Simulation summary

a-InGaZnO (In:Ga:Zn = 1:4:1), O atom (bonded to 2 In, 1 Ga and 1 Zn; 3.46 Å from the defect) at an O vacancy holding one H (charge +1; as H on metal; the missing O was bonded to 2 Ga and 1 Zn; nearest metals Ga at 1.9 Å, Ga at 1.9 Å, Zn at 2.3 Å, Zn at 3.6 Å and Zn at 3.7 Å) / r²SCAN (remark: such values missed their lab check; a learned potential made the glass) / nuclear quadrupole coupling constant C_Q of ¹⁷O 3.08 MHz / EFG tensor asymmetry 0.71
a-InGaO (In:Ga = 1:2), O atom (bonded to 2 In and 1 Ga at 1.79 to 2.30 Å), defect-free, quenched sample 5 / r2SCAN with semicore states (remark: such values missed their lab check; a learned potential made the glass) / nuclear quadrupole coupling constant C_Q of ¹⁷O 5.83 MHz
a-InGaO (In:Ga = 1:5), O atom (bonded to 1 In and 2 Ga; 3.82 Å from the defect) at interstitial H (charge -1; as H on metal; nearest metals Ga at 1.5 Å, Ga at 2.3 Å, Ga at 2.9 Å, Ga at 3.3 Å and In at 3.4 Å) / HSE06 on r2SCAN geometries (remark: such values missed their lab check; a learned potential made the glass; usually not the lowest form at this charge) / nuclear quadrupole coupling constant C_Q of ¹⁷O 6.20 MHz
a-InZnO (In:Zn = 2:1), O atom (bonded to 4 In; 3.60 Å from the defect) at an O vacancy holding one H (charge +1; as H on metal; the missing O was bonded to 4 In; nearest metals In at 1.9 Å, In at 2.4 Å, In at 2.4 Å, In at 2.8 Å and Zn at 3.5 Å) / HSE06 on r2SCAN geometries (remark: such values missed their lab check; a learned potential made the glass) / nuclear quadrupole coupling constant C_Q of ¹⁷O -3.05 MHz